Simulation summary

## MoCo (space group P4/mmm, No. 123), constrained to the MoIr lattice
r²SCAN results
magnetic moment: 0.84 μB per atom

## NaIrS2 (space group P-3m1, No. 164)
GAM results
remark: without LO-TO splitting
highest zone-center phonon: 318 cm⁻¹

## Na5CuSbAs (space group R3m, No. 160)
HSE results
formation energy: -0.43 eV per atom

## AuAlSe2 (space group Pccm)
rVV10 results
formation energy: -0.53 eV per atom

## AsCl2Br (space group P1, No. 1), at a pressure of 2 GPa
LDA results
volume: 23.9 Å³ per atom

## Ga2STe2 (space group I41md, No. 109)
LDA results
volume: 32.7 Å³ per atom

## Ta2CoAl3 (space group R-3m, No. 166)
EAM (force field) results
remark: doubtful: it relaxed to a cell whose proportions differ from the given one's by over 8%; without LO-TO splitting
highest zone-center phonon: 453 cm⁻¹

## CuInAl3GaO8 (space group R3m)
r²SCAN results
formation energy: -2.45 eV per atom

## LaPdP (space group I41md)
GGA-PBEsol results
elastic constant C33: 202.8 GPa
elastic constant C44: 39.56 GPa
Poisson's ratio (Hill average): 0.331
longitudinal speed of sound in a polycrystal: 4.851 km/s
transverse speed of sound in a polycrystal: 2.438 km/s
elastic Debye temperature: 297.2 K

## LuScAl2O6 (space group R3, No. 146)
WC results
remark: doubtful
hole mass (harmonic mean over directions): 0.985 m_e

## ordered Ta1.5Nb0.5TiC3 (space group P3m1, No. 156)
OFR2 results
volume: 10.8 Å³ per atom

## Co4Ti3Al (space group Im-3m, No. 229)
r²SCAN results
lowest optical phonon at the zone centre (negative if imaginary): 177.3 cm⁻¹

## LuTiNO2 (space group I212121)
MACE-MPA-0 (machine-learned potential) results
lowest optical phonon at the zone centre (negative if imaginary): -94.22 cm⁻¹

## LuTeF (space group R-3m, No. 166)
DSH results
theoretical band gap: 1.43 eV

## VIr (space group P21/m, No. 11)
GGA-PBEsol results
density: 14.97 g/cm³
mean distance to the nearest neighbour: 2.547 Å
lattice constant a: 2.712 Å
lattice constant b: 4.301 Å
lattice constant c: 4.627 Å
β of the conventional cell: 91.72 °

## Cs4ZnSb2 (space group R-3m, No. 166)
SCAN results
volume: 53.0 Å³ per atom